Simulation summary

| compound | case | functional | minimum S-Mo distance [angstrom] | Q_Bader of solute S [e] | Δδ_n (normal expansion, relative to clean GB) [angstrom] |
|---|---|---|---|---|---|
| S at the Σ5 (001) twist grain boundary in bcc Mo | interstitial, 1.01 solute atoms per nm² | r2SCAN meta-GGA | 2.33 | -1.25 | 0.12 |